Calculated properties

Mg$_4$Sc$_4$ZnNi (Cmmm, orthorhombic)
functional: SevenNet-l3i5 (machine-learned potential)
remark: doubtful: it relaxed to a cell whose proportions differ from the given one's by over 8%
ΔE$_f$: -0.18 eV per atom